- gaseous La(tBu)Cl2⁺, doublet, rearranged, cation of: (tert-butyl)dichlorolanthanum: ωB97X-D3(BJ) shortest lanthanum–carbon distance 2.650 Å, shortest lanthanum–chlorine distance 2.531 Å